Task: estimate the PBE result for Cd5 S1 Se5 Zn1 (Pm, No. 6) (+3.6% strain along the [010] axis, no transverse cell relaxation).
Answer: calculated direct band gap 0.448 eV

Q: What does SevenNet-l3i5 (machine-learned potential) give for In1 N2 W1 (P6<sub>3</sub>/mmc, No. 194)?
A: The max. Γ phonon freq. (computed cell) is 812.5 cm-1.

Q: What does PET-MAD-S 1.6 (machine-learned potential) give for Ba2TiMoO6 (P4/mmm)?
A: The lowest Γ-point phonon frequency excluding acoustic modes (imaginary reported as negative) is 97.38 cm-1.

Task: estimate the PBEsol result for Al1 Ga1 In2 O6 (R3, No. 146).
Answer: electron effective mass m* 0.23 m_e

Q: What does revPBE give for O4 Pt1 W1 (P2/c, No. 13)?
A: The atomic volume is 12.5 Å³/atom.

Task: estimate the PBE result for B2 Ni1 Ti2 (Cmcm, No. 63).
Answer: total magnetic moment per atom 0.00 μB per atom

Task: estimate the r2SCAN result for Co1 Ru3 (P-6m2, No. 187).
Answer: total magnetic moment per atom 0.39 μB per atom

Q: What does PET-OMat-S (machine-learned potential) give for Mg7ZnSe6Te2 (Amm2)?
A: The bulk modulus is 42 GPa.

Q: What does PBEsol give for Ir2 Ni1 Si6 (I4/mmm, No. 139)?
A: The electronic density of states near the Fermi level (within about 0.2 eV) is 0.271 states/eV per atom.

Q: What does SevenNet-l3i5 (machine-learned potential) give for Br1 Cl5 Na6 (Cmmm, No. 65) (-0.5% isotropic strain within the (010) plane)?
A: The strain energy is 0.184 meV atom⁻¹ and the mean in-plane normal stress in the tension-positive convention is -0.251 GPa.

Q: What does r2SCAN give for a two-dimensional crystal of Br1 Cr1 O1?
A: The conduction band minimum below the vacuum level is 4.62 eV.

Task: estimate the GFN1-xTB (tight binding) result for ordered InP<sub>0.5</sub>As<sub>0.5</sub> (P-4m2, No. 115) (+1.5% isotropic strain within the (001) plane).
Answer: atomic volume 27.5 Å³/atom

Q: What does PBE give for CuPt-ordered GaP<sub>0.5</sub>As<sub>0.5</sub>?
A: The bulk modulus is 68 GPa.

Q: What does r2SCAN give for W (Im-3m, No. 229)?
A: The electronic density of states near the Fermi level (within about 0.2 eV) is 0.428 states/eV per atom and the mean Fermi speed is 8.502 10⁵ m/s.

Task: estimate the MACE-MPA-0 (machine-learned potential) result for ordered Ge<sub>0.4</sub>Si<sub>0.6</sub>C (R3m, No. 160).
Answer: heat of formation 0.22 eV atom⁻¹

Q: What does SevenNet-0+D3(BJ) (machine-learned potential) give for Zr2O3Se (Pmm2) (remark: without LO-TO splitting)?
A: The ω<sub>max</sub>(Γ) is 749 cm-1.

Q: What does r2SCAN give for a two-dimensional crystal of Cl3 Lu1?
A: The conduction band minimum below the vacuum level is 2.73 eV.

Q: What does r2SCAN give for ordered Sn<sub>0.125</sub>Ge<sub>0.125</sub>Si<sub>0.75</sub> (P-42m, No. 111) (at 6 gigapascals)?
A: The calculated direct band gap is 0.174 eV.

Q: What does r2SCAN+D3(BJ) give for a two-dimensional crystal of ordered Sc<sub>2</sub>Se<sub>0.5</sub>S<sub>2.5</sub> (remark: doubtful)?
A: The ionisation energy is 6.83 eV.

Task: estimate the PBE result for Ag1 F6 Ge1 (P-1, No. 2).
Answer: heat of formation -1.89 eV atom⁻¹

Q: What does vdW-DF-cx give for VW4GeSi9 (I4mm)?
A: The electronic density of states near the Fermi level (within about 0.4 eV) is 0.221 states/eV per atom.

Q: What does LDA give for MnPt (P4/mmm)?
A: The total magnetic moment per atom is 0.00 μB per atom.

Task: estimate the PBEsol result for In1 Pb1 Si1 (P6<sub>3</sub>/mmc, No. 194).
Answer: electronic density of states near the Fermi level (within about 0.2 eV) 0.431 states/eV per atom

Q: What does HSE06 give for Ga1 In2 P2 Sb1 (P3m1, No. 156) (under +4.5% shear between [0001] and [11-20]) (remark: doubtful: the step to a band edge, which was taken from another method's bands, may not hold here)?
A: The calculated bandgap energy is 0.00 eV.